Computed values

crystal	system	theory	remark	E<sub>elec</sub>(PC) rel. to isolated reactants [kJ/mol]
Si–O bond cleavage in Si(OSiH<sub>3</sub>)F<sub>2</sub>-OSiH<sub>3</sub> (a cluster model of SiO<sub>2</sub>) by H<sub>2</sub>SO<sub>4</sub> in aqueous solution	3 further explicit waters, etchant at 1 mol/L, its parts already together, associative path	ωB97M-V/SMD//B3LYP-D4	this method missed its lab check	-12.9
the aqueous cleavage of the Ge-Sn bond of GeF3-SnH3 (a cluster model of GeSn) by water	3 further explicit waters, in pure water, associative path	ωB97M-V/SMD//B3LYP-D4	this method missed its lab check	-5.5
Si nitride Si-N bond cleavage by H<sub>2</sub>F<sub>3</sub>⁻ (Si(NH<sub>2</sub>)<sub>3</sub>-N(SiH<sub>3</sub>)<sub>2</sub> cluster, aqueous phase)	3 further explicit waters, etchant at 1 mol/L, associative path	ωB97M-V/SMD//B3LYP-D4	this method missed its lab check	-156.7
Si–O bond cleavage in Si(OH)<sub>2</sub>F-OSi(OH)<sub>3</sub> (a cluster model of SiO<sub>2</sub>) by aqueous NH<sub>2</sub>OH attacking through its O atom	3 further explicit waters, etchant at 1 mol/L, associative path	ωB97M-V/SMD//B3LYP-D4	this method missed its lab check	-31.5
the aqueous cleavage of the Si-Si bond of Si(OH)F-Si on an edge of a ten-atom cage cut from silicon and capped with H, as on a (100) face (a cluster model of silicon) by HF	3 further explicit waters, etchant at 1 mol/L, associative path	ωB97M-V/SMD//B3LYP-D4	this method missed its lab check	-136.1
Si–O bond cleavage in SiF<sub>3</sub>-OPO(OH)<sub>2</sub> (a cluster model of phosphosilicate glass) by HF<sub>2</sub>⁻ in aqueous solution	3 further explicit waters, etchant at 1 mol/L, associative path	ωB97M-V/SMD//B3LYP-D4	this method missed its lab check	-183.3
cleavage by OH⁻ in water of the Si–N bond of a corner SiF-NH unit in the silicon nitride cage cluster Si<sub>4</sub>(NH)<sub>6</sub> with its remaining corners capped by H	3 further explicit waters, etchant at 1 mol/L, associative path	ωB97M-V/SMD//B3LYP-D4	this method missed its lab check	-178.2
the aqueous cleavage of the Si-O bond of Si(OH)2-O in the ring Si(OH)2O(SiH2O)4 (a cluster model of SiO2) by HF2⁻	3 further explicit waters, etchant at 1 mol/L, associative path	ωB97M-V/SMD//B3LYP-D4	this method missed its lab check	-60.5
the aqueous cleavage of the Si-O bond of Si(OH)3-OH by water (helped by H3PO4)	3 further explicit waters, etchant at 1 mol/L, associative path	ωB97M-V/SMD//B3LYP-D4	this method missed its lab check	-52.1
oxidative attack of H<sub>2</sub>O<sub>2</sub> on the Si–Si bond of SiF<sub>3</sub>–SiH<sub>3</sub> (a cluster representing silicon) in water	3 further explicit waters, etchant at 1 mol/L, multistep oxidation	ωB97M-V/SMD//B3LYP-D4	this method missed its lab check	-590.6
aqueous cleavage of the Si-O bond of Si(OH)2(O⁻)-OSiH3 (a cluster model of SiO2 in an alkali) by HF with H3O⁺	3 further explicit waters, etchant at 1 mol/L, its parts already together, associative path	ωB97M-V/SMD//B3LYP-D4	this method missed its lab check	-152.1
cleavage of the Si–O bond in the borosilicate glass model cluster Si(OH)<sub>3</sub>-OB(OH)<sub>2</sub> by aqueous HF	3 further explicit waters, etchant at 1 mol/L, associative path	ωB97M-V/SMD//B3LYP-D4	this method missed its lab check	-68.2